Computed values

[PBEsol ΔSCF on r²SCAN+rVV10 geometries] bare Ru(0001), surface Ru atom (bonded to H and 9 Ru; level with the adsorbate-free surface's top heavy atom) beside intact adsorbed SiH3(NiPr2), coverage 0.99 per nm² (remark: its lab check passed, but had no case like this; at best metastable, as a reacted form is lower): core-level Ru 3d5/2 binding energy (from the Fermi level, calibrated to one measured line) = 279.70 eV, core-level Ru 3d5/2 binding-energy shift (relative to the substrate's own line) = -0.29 eV